First-principles data

Calculations on VRaS₃ in P6₃/mmc with time-dependent r²SCAN yield a main peak position of the TDDFT energy-loss function of 23.0 eV. Calculations on Rh₆CeSi₄ in P6̄m2 with time-dependent LDA yield a main peak position of the TDDFT energy-loss function of 25.6 eV. With time-dependent LDA, we obtain for WMoB2 in I41md a main peak position of the TDDFT energy-loss function of 26.8 eV. Calculations on Rh₆MgB₄ in P6̄m2 with time-dependent LDA yield a main peak position of the TDDFT energy-loss function of 27.5 eV. With time-dependent r²SCAN, we obtain for AlGaO₃ in R3c a main peak position of the TDDFT energy-loss function of 25.1 eV. Calculations on MgH3SCl3 in R3m with time-dependent LDA yield a main peak position of the TDDFT energy-loss function of 20.7 eV. Calculations on IrVSi in Pnma with time-dependent LDA yield a main peak position of the TDDFT energy-loss function of 23.2 eV. With time-dependent r²SCAN, we obtain for WMoC2 in P-6m2 a main peak position of the TDDFT energy-loss function of 27.9 eV. Calculations on rhombohedral AlBiO₃ in R3c with time-dependent r²SCAN yield a main peak position of the TDDFT energy-loss function of 22.1 eV. With time-dependent r²SCAN, we obtain for LiCl in P4₂/mnm a main peak position of the TDDFT energy-loss function of 18.9 eV. With time-dependent r²SCAN, we obtain for PbCl2-type ThS₂ a main peak position of the TDDFT energy-loss function of 27.3 eV. Calculations on AlOs₂Si in P4/mmm with time-dependent r²SCAN yield a main peak position of the TDDFT energy-loss function of 25.3 eV.